Calculated properties

step in which adsorbed CH2CC(O)O and adsorbed O react to give adsorbed CHCC(O)O and adsorbed OH on Ir(100) by harmonic transition-state theory on rev-vdW-DF2 (remark: this method missed its lab check on barriers) -> log10 of the forward reaction rate per site in s⁻¹ at unit coverages and 200 °C 2.3, log10 of the forward reaction rate per site in s⁻¹ at unit coverages and 300 °C 4.0, log10 of the forward reaction rate per site in s⁻¹ at unit coverages and 400 °C 5.2, log10 k_b (s⁻¹ per site, unit coverages) at 300 °C 2.0
reaction Ru(tmm)(CO)3* + O* → Ru(CO)3* + CH2C(CH2)CH2O* on Ru(10-15) precovered with 8.9 O per nm², 1.69 nm² cell, tmm: trimethylenemethane by harmonic transition-state theory on rev-vdW-DF2 (remark: this method missed its lab check on clean surfaces' barriers; the layer rearranges into a higher form than its reference, and a lower one may exist; an adsorbed state may be short-lived; the layer rearranges into a lower form than its reference; the layer has a lower arrangement that the search missed; the barrier may be far too high, as the path may not begin at the reactant's lowest pose; the search may have missed a lower arrangement of the layer; the barrier may be too low, as DFT didn't follow the whole path; DFT didn't follow the whole path; may be too fast, as any rise to the separated fragments isn't counted) -> log10 of the forward reaction rate per site in s⁻¹ at unit coverages and 200 °C -9.2, log10 of the forward reaction rate per site in s⁻¹ at unit coverages and 300 °C -5.2, log10 of the forward reaction rate per site in s⁻¹ at unit coverages and 400 °C -2.4
reaction TiCpCl2* → TiCpCl* + Cl* on Si/Ti-terminated C54-TiSi2(131) (axes a < b < c) by harmonic transition-state theory on r2SCAN+rVV10//rev-vdW-DF2 (remark: the same calculation in rev-vdW-DF2 missed its lab check on barriers) -> log10 of the forward rate constant in s⁻¹ at 200 °C 6.5, log10 of the forward rate constant in s⁻¹ at 300 °C 7.6, log10 of the forward rate constant in s⁻¹ at 400 °C 8.4, log10 k_b (s⁻¹ per site, unit coverages) at 300 °C 5.0
reaction Hf(CH3O)(MeCp)2(NH2)* → Hf(MeCp)2(NH2)* + CH3O* on Hf/N-terminated HfN(100) by harmonic transition-state theory on r2SCAN+rVV10//rev-vdW-DF2 (remark: the same calculation in rev-vdW-DF2 missed its lab check on barriers) -> log10 of the forward rate constant in s⁻¹ at 200 °C -1.1, log10 of the forward rate constant in s⁻¹ at 300 °C 1.3, log10 of the forward rate constant in s⁻¹ at 400 °C 2.9, log10 k_b (s⁻¹ per site, unit coverages) at 300 °C 3.2
cleavage of SiH3CH3* into SiH2CH3* + H* on a Mo3Si(110) slab terminated by Si and pre-covered by 7.4 CH3 per nm², slab area 1.35 × 10⁻¹⁴ cm² per cell by harmonic transition-state theory on r2SCAN+rVV10//rev-vdW-DF2 (remark: the same calculation in rev-vdW-DF2 missed its lab check on clean surfaces' barriers; the layer rearranges into a higher form than its reference, and a lower one may exist; the layer has a lower arrangement that the search missed) -> log10 of the forward rate constant in s⁻¹ at 200 °C 10.3, log10 of the forward rate constant in s⁻¹ at 300 °C 10.8, log10 of the forward rate constant in s⁻¹ at 400 °C 11.2
CH2C(CH2)NH* dissociating to CH2C(CH2)N* + H* on Al/Cu-terminated η2-CuAl(001) (b < c < a) by harmonic transition-state theory on r2SCAN+rVV10//rev-vdW-DF2 (remark: the same calculation in rev-vdW-DF2 missed its lab check on barriers) -> log10 of the forward rate constant in s⁻¹ at 200 °C -4.0, log10 of the forward rate constant in s⁻¹ at 300 °C -0.9, log10 of the forward rate constant in s⁻¹ at 400 °C 1.2, log10 k_b (s⁻¹ per site, unit coverages) at 300 °C 1.8
reaction Mo((CH3)3CN)(N(CH3)2)2* → Mo(N(CH3)2)2* + (CH3)3CN* on Mo/Si-terminated tetragonal MoSi2(110) by harmonic transition-state theory on r2SCAN+rVV10//rev-vdW-DF2 (remark: the same calculation in rev-vdW-DF2 missed its lab check on barriers) -> log10 of the forward rate constant in s⁻¹ at 200 °C -0.7, log10 of the forward rate constant in s⁻¹ at 300 °C 1.7, log10 of the forward rate constant in s⁻¹ at 400 °C 3.4, log10 k_b (s⁻¹ per site, unit coverages) at 300 °C -5.6
surface reaction MoOF4_ads → MoOF3_ads + F_ads on Mo(110) with 10.7 × 10¹⁴ cm⁻² of preadsorbed F, slab area 1.12 × 10⁻¹⁴ cm² per cell by harmonic transition-state theory on RPBE//rev-vdW-DF2 (remark: the layer rearranges into a higher form than its reference, and a lower one may exist; an adsorbed state may be short-lived; the layer has a lower arrangement that the search missed; may be too fast, as any rise to the separated fragments isn't counted) -> log10 of the forward rate constant in s⁻¹ at 200 °C 11.2, log10 of the forward rate constant in s⁻¹ at 300 °C 11.5, log10 of the forward rate constant in s⁻¹ at 400 °C 11.7
elementary step CH3CHCHC(CH3)O* → CH3CCHC(CH3)O* + H* at the Al/Ru-terminated (110) surface of RuAl by harmonic transition-state theory on rev-vdW-DF2 (remark: this method missed its lab check on barriers) -> log10 of the forward rate constant in s⁻¹ at 200 °C 8.5, log10 of the forward rate constant in s⁻¹ at 300 °C 9.4, log10 of the forward rate constant in s⁻¹ at 400 °C 10.0, log10 k_b (s⁻¹ per site, unit coverages) at 300 °C 8.1, log10 of the reactive sticking probability at 300 °C 0.0
reaction ZrCp2Cl2* + AlCl2* → ZrCp2Cl* + AlCl3* on Al-terminated D023-ZrAl3(110) by harmonic transition-state theory on RPBE//rev-vdW-DF2 (remark: a lower minimum lies just before the saddle) -> log10 of the forward reaction rate per site in s⁻¹ at unit coverages and 200 °C 8.1, log10 of the forward reaction rate per site in s⁻¹ at unit coverages and 300 °C 8.7, log10 of the forward reaction rate per site in s⁻¹ at unit coverages and 400 °C 9.1
reaction Ta((CH3)3CN)(N(CH3)2)(NH3)* → Ta((CH3)3CN)(N(CH3)2)(NH2)* + H* on N-terminated ε-TaN(10-11) by harmonic transition-state theory on r2SCAN+rVV10//rev-vdW-DF2 (remark: the same calculation in rev-vdW-DF2 missed its lab check on barriers) -> log10 of the forward rate constant in s⁻¹ at 200 °C 8.6, log10 of the forward rate constant in s⁻¹ at 300 °C 9.3, log10 of the forward rate constant in s⁻¹ at 400 °C 9.8, log10 k_b (s⁻¹ per site, unit coverages) at 300 °C -4.8
AlClF2* → AlF2* + Cl* on the Al-terminated Ni2Al3(10-11) surface by harmonic transition-state theory on rev-vdW-DF2 (remark: this method missed its lab check on barriers) -> log10 of the forward rate constant in s⁻¹ at 200 °C 8.7, log10 of the forward rate constant in s⁻¹ at 300 °C 9.5, log10 of the forward rate constant in s⁻¹ at 400 °C 10.1, log10 k_b (s⁻¹ per site, unit coverages) at 300 °C 10.4, log10 of the reactive sticking probability at 300 °C 0.0
the reaction Sc(MeCp)3* → Sc(MeCp)2* + (MeCp)* on Al/Sc-terminated Al3Sc(111) precovered with 2.0 (MeCp) per nm², 2.03 nm² cell by harmonic transition-state theory on r2SCAN+rVV10//rev-vdW-DF2 (remark: the same calculation in rev-vdW-DF2 missed its lab check on clean surfaces' barriers; the surface itself rearranges; the barrier may be too high, as the path starts above the reactants' lowest state; the layer rearranges into a higher form than its reference, and a lower one may exist; no saddle, and the path may rise further; may be too fast, as any rise to the separated fragments isn't counted) -> log10 of the forward rate constant in s⁻¹ at 200 °C 7.1, log10 of the forward rate constant in s⁻¹ at 300 °C 8.0, log10 of the forward rate constant in s⁻¹ at 400 °C 8.6
reaction AlI3* → AlI2* + I* on Al/Ir-terminated IrAl(110) precovered with 4.9 I per nm², slab area 1.02 × 10⁻¹⁴ cm² per cell by harmonic transition-state theory on r2SCAN+rVV10//rev-vdW-DF2 (remark: the same calculation in rev-vdW-DF2 missed its lab check on clean surfaces' barriers; may be too fast, as any rise to the separated fragments isn't counted) -> log10 of the forward rate constant in s⁻¹ at 200 °C 7.4, log10 of the forward rate constant in s⁻¹ at 300 °C 8.3, log10 of the forward rate constant in s⁻¹ at 400 °C 9.0
SiH4* → SiH3* + H* on Ni/Si-terminated NiSi(111) with 1.7 preadsorbed CH2CHCH2 per nm², slab area 1.16 × 10⁻¹⁴ cm² per cell by harmonic transition-state theory on r2SCAN+rVV10//rev-vdW-DF2 (remark: the same calculation in rev-vdW-DF2 missed its lab check on clean surfaces' barriers; it may split as it lands) -> log10 of the forward rate constant in s⁻¹ at 200 °C 11.5, log10 of the forward rate constant in s⁻¹ at 300 °C 11.6, log10 of the forward rate constant in s⁻¹ at 400 °C 11.7
CHNH2* → CHNH* + H* on the Si-terminated Mo5Si3(110) surface by harmonic transition-state theory on RPBE//rev-vdW-DF2 -> log10 of the forward rate constant in s⁻¹ at 200 °C 1.0, log10 of the forward rate constant in s⁻¹ at 300 °C 3.2, log10 of the forward rate constant in s⁻¹ at 400 °C 4.7, log10 k_b (s⁻¹ per site, unit coverages) at 300 °C -0.2
CH3CH2CH2CH3* → CH3CH2CH2CH2* + H*, Al/Cu-terminated θ-CuAl2(101) by harmonic transition-state theory on optB88-vdW//rev-vdW-DF2 (remark: the same calculation in rev-vdW-DF2 missed its lab check on barriers) -> log10 of the forward rate constant in s⁻¹ at 200 °C -4.3, log10 of the forward rate constant in s⁻¹ at 300 °C -1.6, log10 of the forward rate constant in s⁻¹ at 400 °C 0.4, log10 k_b (s⁻¹ per site, unit coverages) at 300 °C 0.3, log10 of the reactive sticking probability at 300 °C -13.4
reaction of adsorbed Co(acac)2 with adsorbed O to Co(acac)* + CH3C(O)2CHC(CH3)O* on Co(0001), acac: acetylacetonate by harmonic transition-state theory on optB88-vdW//rev-vdW-DF2 (remark: the same calculation in rev-vdW-DF2 missed its lab check on barriers; only an estimate, as no saddle converged) -> log10 of the forward reaction rate per site in s⁻¹ at unit coverages and 200 °C -14.9, log10 of the forward reaction rate per site in s⁻¹ at unit coverages and 300 °C -10.1, log10 of the forward reaction rate per site in s⁻¹ at unit coverages and 400 °C -6.7, log10 k_b (s⁻¹ per site, unit coverages) at 300 °C -1.1
AlH(CH3)2* → Al(CH3)2* + H* on Al/Ni-terminated NiAl(110) with 3.2 preadsorbed CH2CHCH2 per nm², slab area 0.94 × 10⁻¹⁴ cm² per cell by harmonic transition-state theory on r2SCAN+rVV10//rev-vdW-DF2 (remark: the same calculation in rev-vdW-DF2 missed its lab check on clean surfaces' barriers) -> log10 of the forward rate constant in s⁻¹ at 200 °C 11.0, log10 of the forward rate constant in s⁻¹ at 300 °C 11.5, log10 of the forward rate constant in s⁻¹ at 400 °C 11.8, log10(reaction probability per collision from the gas) at 300 °C, site blocking by the layer ignored 0.0
step in which adsorbed RhCl(CO)2 and adsorbed Si react to give adsorbed Rh(CO)2 and adsorbed SiCl on Rh(100) by harmonic transition-state theory on RPBE//rev-vdW-DF2 (remark: a lower path, on which other bonds change too, may exist) -> log10 of the forward reaction rate per site in s⁻¹ at unit coverages and 200 °C 6.2, log10 of the forward reaction rate per site in s⁻¹ at unit coverages and 300 °C 7.4, log10 of the forward reaction rate per site in s⁻¹ at unit coverages and 400 °C 8.3, log10 k_b (s⁻¹ per site, unit coverages) at 300 °C 1.9
the reaction Si2H6* + Cl* → SiH3SiH2* + HCl* on Si-terminated tetragonal WSi2(112) precovered with 8.0 Cl per nm², 1.24 nm² cell by harmonic transition-state theory on optB88-vdW//rev-vdW-DF2 (remark: the same calculation in rev-vdW-DF2 missed its lab check on clean surfaces' barriers; the surface itself rearranges; the layer rearranges into a lower form than its reference; the layer has a lower arrangement that the search missed; the barrier may be too high, as the path starts above the reactants' lowest state; the layer rearranges into a higher form than its reference, and a lower one may exist; may include a further rebuilding of the surface) -> log10 of the forward reaction rate per site in s⁻¹ at unit coverages and 200 °C -12.0, log10 of the forward reaction rate per site in s⁻¹ at unit coverages and 300 °C -7.9, log10 of the forward reaction rate per site in s⁻¹ at unit coverages and 400 °C -5.0
the reaction Co(CO)4* → Co(CO)3* + CO* on Al/Co-terminated CoAl(110) precovered with 14.3 Al per nm², 0.91 nm² cell by harmonic transition-state theory on RPBE//rev-vdW-DF2 (remark: the surface itself rearranges; no saddle was found on the path; may be too fast, as any rise to the separated fragments isn't counted) -> log10 of the forward rate constant in s⁻¹ at 200 °C -2.3, log10 of the forward rate constant in s⁻¹ at 300 °C 0.1, log10 of the forward rate constant in s⁻¹ at 400 °C 1.8, log10 of the reactive sticking probability at 300 °C -2.6
the reaction Co(EtCp)* → Co(cyclo[C(CHCH3)CHCHCHCH])* + H* on Co/Si-terminated CoSi2(110) by harmonic transition-state theory on RPBE//rev-vdW-DF2 -> log10 of the forward rate constant in s⁻¹ at 200 °C 1.8, log10 of the forward rate constant in s⁻¹ at 300 °C 3.7, log10 of the forward rate constant in s⁻¹ at 400 °C 5.0
the reaction Si2Cl6* → 2 SiCl3* on Si-terminated NbSi2(10-12) precovered with 3.3 N(CH3)2 per nm², 1.53 nm² cell by harmonic transition-state theory on optB88-vdW//rev-vdW-DF2 (remark: the same calculation in rev-vdW-DF2 missed its lab check on clean surfaces' barriers; an adsorbed state may be short-lived; the surface itself rearranges; the layer rearranges into a higher form than its reference, and a lower one may exist; the search may have missed a lower arrangement of the layer; a lower path, on which other bonds change too, may exist; only an estimate, as no saddle converged; may be too fast, as any rise to the separated fragments isn't counted) -> log10 of the forward rate constant in s⁻¹ at 200 °C -9.8, log10 of the forward rate constant in s⁻¹ at 300 °C -6.2, log10 of the forward rate constant in s⁻¹ at 400 °C -3.6